{"compound": "the aqueous cleavage of the Hf-O bond of Hf(OH)3-OTi(OH)3 (a cluster model of doped or mixed HfO2) by HF with H3O⁺", "system": "3 further explicit waters, etchant at 1 mol/L, its parts already together, an alternative to the lowest path found, a path on which the metal first binds the new group", "method": "ωB97M-V/SMD//B3LYP-D4", "remark": "this method missed its lab check; the metal has fewer neighbors than in many solids, so may react far more easily than its film; the metal may hold too few waters; ωB97M-V's barriers on metals are below measured ones; forms with a further bridge, which can be much lower, were left out", "Gibbs energy of activation at 25 °C taken as the largest increase from the reactants or any preceding minimum [kJ mol⁻¹]": 74.2}
{"compound": "cubic ZrN", "space_group": "#225", "system": "single additional Si atom, on a N site, having kicked out the N atom", "method": "r2SCAN", "Bader charge on Si [e]": -0.62, "magnetic moment on the Si atom [Bohr magnetons]": 0, "defect relaxation volume [Å^3]": 22.5, "shortest Si-N interatomic distance [angstrom]": 1.72}
{"compound": "Si(110):H (1 H per top Si) + 0.8 HF/nm²", "system": "recoil ejection of F from the surface, topmost F, bonded to 1 surface Si atom, initial velocity along the outward normal, 1.25 nm² supercell, T = 0 K", "method": "r2SCAN molecular dynamics", "remark": "this method missed its lab check on differences between elements' cohesive energies; from the kinematics of one elastic head-on hit from behind, so not a sputtering threshold", "minimum He ion energy needed to transfer the threshold recoil energy [eV]": 12.3, "minimum Ne ion energy needed to transfer the threshold recoil energy [eV]": 7.06, "minimum Ar ion energy needed to transfer the threshold recoil energy [eV]": 8.08, "minimum Kr ion energy needed to transfer the threshold recoil energy [eV]": 11.7, "minimum Xe ion energy needed to transfer the threshold recoil energy [eV]": 16.0, "threshold incident electron energy E_th for knock-on ejection [keV]": 57.8}
{"compound": "the reaction Ir(C2H4)(Cp)* → Ir(C2H4)* + (Cp)* on Ir(111)", "method": "r2SCAN+rVV10//rev-vdW-DF2", "remark": "the same calculation in rev-vdW-DF2 missed its lab check; an adsorbate's ring lies on the surface, and has nearly left its metal", "activation energy from the adsorbed reactant [eV]": 0.38}
{"compound": "non-crystalline In-Ga oxide of metal composition In:Ga = 1:2", "system": "Ga atom (neighbours O at 1.81, 1.86 and 1.89 Å; nearest metal Ga at 3.00 Å; 1.82 Å from the defect) with the most spin in its sphere at an O vacancy with one H 2.5 Å away (charge 0; as H on metal; the missing O was bonded to 1 In and 3 Ga; the metals nearest to the vacant site are Ga at 1.8 Å, Ga at 2.0 Å, Ga at 2.3 Å, In at 2.6 Å and Ga at 3.2 Å)", "method": "LAK on r2SCAN geometries", "remark": "a learned potential made the glass; this form is never the stable one in HSE06", "N_s↑ − N_s↓ in the atom's PAW sphere [electrons]": 0.109, "p-orbital spin population in the atom's PAW sphere [electrons]": 0.112, "d component of the site-projected spin magnetisation (PAW sphere) [electrons]": 0.005}
{"compound": "gaseous RuI(CO)2", "system": "name: dicarbonyliodoruthenium", "method": "G0W0@ωB97X-D3(BJ)//ωB97X-D3(BJ)", "remark": "not checked against measurements", "negative of the energy of occupied level 7 relative to vacuum, counted from the highest, degenerate levels grouped [eV]": 10.5, "negative of the energy of occupied level 8 relative to vacuum, counted from the highest, degenerate levels grouped [eV]": 10.9, "negative of the energy of occupied level 9 relative to vacuum, counted from the highest, degenerate levels grouped [eV]": 11.2, "negative of the energy of occupied level 10 relative to vacuum, counted from the highest, degenerate levels grouped [eV]": 11.5, "negative of the energy of occupied level 11 relative to vacuum, counted from the highest, degenerate levels grouped [eV]": 16.3, "negative of the energy of occupied level 12 relative to vacuum, counted from the highest, degenerate levels grouped [eV]": 16.5}
{"compound": "aqueous [PbBr(H2O)4]⁺ ion", "system": "roughly square pyramidal, singlet", "method": "B3LYP-D4/C-PCM with no outer waters", "Pb–Br bond distance [angstrom]": 2.899, "d_min(Pb–OH2) [angstrom]": 2.533, "largest Pb–O_w bond distance [angstrom]": 2.724}
{"compound": "W diffusing along the (10-12)[1-210] STGB of hcp Ru", "method": "r2SCAN", "remark": "this method missed its lab check", "energy of substitutional W above the most favourable W configuration there [eV]": 0.00, "energy of the W–vacancy pair on the Ru lattice sites above the W ground-state configuration there [eV]": 1.59}
{"compound": "zinc-blende BP", "space_group": "F-43m", "system": "Bi on B's site", "method": "HSE06", "spectral width of the emission at T = 300 K (e⁻ capture, initial q = +2) [eV]": 0.20}
{"compound": "reaction 21/5 CuAl(s) + [CuI]3(g) → 4/5 Cu9Al4(s) + AlI3(s)", "method": "rev-vdW-DF2", "remark": "this method missed its lab check, putting depositions too far uphill", "ΔE_el for the reaction [eV]": -3.82, "free energy of reaction, ΔG_r, at 200 °C and a partial pressure of 1 bar for each gas [eV]": -2.83, "free energy of reaction, ΔG_r, at 300 °C and a partial pressure of 1 bar for each gas [eV]": -2.64, "free energy of reaction, ΔG_r, at 400 °C and a partial pressure of 1 bar for each gas [eV]": -2.46}
{"compound": "4H-SiC", "system": "Ti atom occupying a Si lattice site adjacent to the F interstitial (Ti_Si–F_i), 4H polytype, charge +1, on the Si site with 4 C at 1.88 to 1.89 Å, atom: Ti with 1 F at 1.86 Å, 4 C at 1.99 to 2.11 Å and 3 Si at 2.55 Å, part of the defect", "method": "PBEsol ΔSCF on r2SCAN geometries", "remark": "such values missed their lab check, which had only other elements", "Ti 2p core-level binding energy shift relative to substitutional Ti on the Si site in charge state 0 [eV]": 0.26}
{"compound": "an O vacancy near the interface of amorphous Al2O3 on ZnO(11-20)", "system": "3.9 Å into the ZnO from interface 2, at a site bonded to 4 Zn", "method": "HSE06", "remark": "one site in one model; a metastable level; this method missed its lab check; includes rebonding", "ε_vert(+1→0) − E_VBM(ZnO) [eV]": 2.57, "E_relax after vertical transition (+1 → 0) [eV]": 1.14, "ε_vert(0→+1) − E_VBM(ZnO) [eV]": 0.27, "E_relax after vertical transition (0 → +1) [eV]": 1.15, "ΔQ between the relaxed geometries of charge states +1 and 0 [amu^½ Å]": 5.9}